First-principles data

Formula & Symmetry & Functional & Remark & ΔE$_{mix}$ vs. P$\bar{6}$2m Hf$_3$Pt$_2$NiAl$_3$ and P$\bar{6}$2m Ti$_3$Pt$_2$NiAl$_3$ [meV atom⁻¹] \\
\hline
Hf$_2$TiPt$_2$NiAl$_3$ & Amm2 & DFT (r2SCAN) & doubtful: the cell and its end members may not have kept one structure & 9.823 \\